Calculated properties

At the r2SCAN+U, with HSE06's ε∞ level, β-manganese pyrovanadate [C2/m] shows a maximum phonon frequency ω_max at Γ (with NAC) of 1002 cm^-1 and a highest principal index of refraction of 2.27.

At the r2SCAN+rVV10 level, ZrBi2 intermetallic [Pnnm] shows a D_calc of 10.50 g/cm^3, a ΔE vs. competing phases of -29 meV per atom, a cohesive energy of the solid of 4.08 eV atom⁻¹ and a DOS(E_F) of 0.21 per eV per atom.

At the HSE06 level, TlCuThSe3 [Cmcm] shows a calculated smallest direct band-gap energy E_g,dir of 2.51 eV and a calculated band-gap energy (incl. SOC) of 2.39 eV.

According to r2SCAN, Ce3Ga intermetallic [Pm-3m] has a D_calc of 7.84 g/cm^3, a ΔE vs. competing phases of 3 meV per atom, a cohesive energy of the solid of 4.02 eV atom⁻¹ and a DOS(E_F) of 1.59 per eV per atom.

According to r2SCAN, VCo intermetallic [Pm-3m] has a maximum local magnetic moment of 1.56 μB, a μ_0M of 0.95 T, an absolute value of the spin polarization at E_F of 63 % and an energy of the lowest non-ferromagnetic order relative to the ferromagnetic state of 77 meV per magnetic atom.

At the r2SCAN+U level, Li4FeSi2O7 [Cc] (remark: without LO-TO splitting) shows a highest Γ-point phonon frequency of 1011 cm^-1.

At the r2SCAN level, CdZn4O5 (cadmium zinc oxide) [I-4m2] shows a high-frequency dielectric constant of 5.18, a lowest zone-centre optical mode frequency of 57 cm^-1, a maximum phonon frequency ω_max at Γ (with NAC) of 545 cm^-1 and a mean infrared-active phonon frequency of 253 cm^-1.

According to r2SCAN, FeGaAl intermetallic [Pmmm] (species: O2) has an energy release (−ΔE) on reactive uptake of O2 of 10.69 eV per molecule and a relative mass taken up as O2 in the first step of 1.7 %.